With HSE06, we obtain for a missing boron atom complexed with oxygen at the nitrogen position in hexagonal boron nitride (at the measured lattice, charge -1, spin 1/2, about C2v symmetry, nucleus: B with 3 N at 1.44 to 1.46 Å, 3.8 Å from the atom with the most spin, mean of 2 alike) (remark: in a test radical the isotropic part was over 25% off the all-electron value) an isotropic hyperfine parameter a for ¹¹B of 5.19 MHz and a b(¹¹B) (A∥ = a + 2b) of 0.71 MHz.